the gas-phase dissociative ionization e⁻ + SiBr(OMe) → SiBr + OCH3⁺ (rearranged) + 2 e⁻ / CCSD(T)//ωB97X-D3(BJ) (remark: not checked against measurements) / thermodynamic energy threshold E_thr at 0 K 11.92 eV
clean Ru(0001), band of the N-H stretch of NH bonded to N and two Ru (one mode per cell) at the reacting site after the step N2H4 → NHNH2* + H* (N2H4 dissociates at a bond to H), slab model with a cell area of 1.0 nm² / r2SCAN+rVV10 (remark: not checked against measurements; the product may have lower forms) / integrated IR absorption intensity per cell, polarised along the surface normal 4.1 km/mol
amorphous SiCN:H with a hydrogen content of 21 at.% (simulation cell Si₄₆N₃₂C₂₆H₂₈), one H2 molecule, transition state at the bottleneck of one cell, ring of 6 Si, 3 C and 3 N atoms, centered 1.46 Å from the nearest atom of the unperturbed glass, shortest contact H–H 1.81 Å / r2SCAN+rVV10 (remark: the glass is a bond-switching model; for the intact gas, which may also react with the glass) / highest harmonic frequency from the guest-only partial Hessian 4310 cm-1 / 2nd highest harmonic eigenfrequency of the guest with the glass immobilised 1130 cm-1 / 3rd highest harmonic frequency of the guest (host atoms fixed) 670 cm-1 / ω_harm of the guest (4th highest mode, fixed host) 580 cm-1 / ω_harm of the guest (5th highest mode, fixed host) 420 cm-1
reaction Rh(acac)3* → Rh(CH3C(O)CHC(CH2)O)(acac)2* + H* on Rh(111) precovered with 23.5 B per nm², 1.57 nm² cell, acac: acetylacetonate / RPBE//rev-vdW-DF2 (remark: the layer has a lower arrangement that the search missed; the surface itself rearranges; the search may have missed a lower arrangement of the layer) / ETS − E(gas-phase reactant) 1.61 eV
α-Al2O3 [R-3c], interstitial Fe, charge -1, spin 1/2, about C1 symmetry, nucleus: O with 3 Al at 1.73 to 1.87 Å, 2.77 Å from the atom with the most spin / r2SCAN on HSE06 geometries (remark: this charge is never the stable one; the sign means little, as η is near 1) / ¹⁷O nuclear quadrupole coupling e²Qq/h 1.70 MHz
amorphous SiO2 with 4.1 OH per nm², HfI4 adsorbed on a full inhibitor layer of bis(dimethylamino)dimethylsilane (bound by SiMe2(NMe2)2 + H* → SiC4H12N* + C2H7N; 2.1 per nm²), less one molecule per cell,, 1.45 nm² cell / ωB97M-V//r2SCAN+rVV10 (remark: not checked against measurements; one patch of a glass that a learned potential made; the reference layer relaxed to a lower form; the slab has a lower form) / molecular adsorption energy (negative if bound) -1.21 eV
bulk Ge (Fd-3m) containing Si_Ge defects at a site fraction of 0.781% (3.4×10²⁰ cm⁻³), periodically repeated neutral dopants, lattice constants fixed at the undoped r2SCAN values, no SOC, L-point conduction band edge / TASK on r2SCAN geometries (remark: not checked against measurements) / electron–dopant scattering potential (rms matrix element × cell volume) for states 0.96 Å⁻¹ apart and 0.02 eV from the band edge 20 eV Å³
rutile SnO₂ [#136], H_O defect, q = +1, defect density 1×10²⁰ cm⁻³, without phonon-carrier scattering / HSE06 (partly with r2SCAN force constants) + T-matrix and Boltzmann transport (remark: the same calculation in r2SCAN missed its lab check on dopants that give free carriers; the defect's scattering is probably a little low) / phonon thermal conductivity normal to the c-axis at room temperature 26.4 W/(m K) / lattice thermal conductivity along the c axis at room temperature 40.6 W/(m K)
TiSi [#62], freestanding 0.75-nm-thick (001)-oriented thin film, 12-atomic-layer slab, Si/Ti-terminated on both sides with an as-cut spacing of 1.13 Å to the next Si/Ti layer, transport along [010] at 300 K, projected onto atomic spheres / DFT-r2SCAN (remark: very sensitive to the Fermi level) / layer-resolved ballistic conductance fraction (layer 1 from the top, Ti plane) 16.7 % / layer-resolved ballistic conductance fraction (layer 2 from the top, Si plane) 1.0 % / layer-resolved ballistic conductance fraction (layer 3 from the top, Si plane) 1.2 % / layer-resolved ballistic conductance fraction (layer 4 from the top, Ti plane) 18.0 % / layer-resolved ballistic conductance fraction (layer 5 from the top, Ti plane) 11.5 % / layer-resolved ballistic conductance fraction (layer 6 from the top, Si plane) 1.6 %
amorphous In-Ga-Zn oxide (In:Ga:Zn = 3:1:2), O atom (bonded to 1 In, 1 Ga and 2 Zn; 3.79 Å from the defect) at an O vacancy holding one H (charge -1; as H on metal; the missing O was bonded to 2 In, 1 Ga and 1 Zn; nearest metals Zn at 1.9 Å, Ga at 2.0 Å, In at 2.1 Å, In at 2.4 Å and Ga at 3.4 Å) / DFT-r2SCAN (remark: not checked against measurements; a learned potential made the glass; it may ionize in a larger cell; metals trap two of the electrons, and in HSE06 such forms are almost never as stable as charge +1; without the cell's charged background, about 0.2 eV higher per unit of positive charge; with the core hole its sign may differ) / initial-state O 1s binding energy relative to the average for oxygen in the defect-free film 0.60 eV / initial-state chemical shift of the O 1s XPS binding energy from the same atom's defect-free value 0.22 eV
slab model of the monoclinic HfO₂ (1̄11) surface (P21/c, free-standing, 5 cation layers), each face with 4 O exchanged for NH per 44 Å² / r2SCAN on r2SCAN+rVV10 geometries (remark: not checked against measurements; sensitive to the arrangement of H) / vacuum-level difference ΔE_vac between the two sides (absolute value) 0.00 eV
P in place of one N atom in the top plane of the N-terminated ε-TaN(10-11) surface / rev-vdW-DF2 (remark: this method missed its lab check on pure metals) / substitution energy (P taken from gaseous PH3 minus 3/2 H2, N returned to gaseous NH3 minus 3/2 H2) -0.09 eV / energy change on moving the impurity to this site from an equivalent site 4.8 Å below the surface -3.22 eV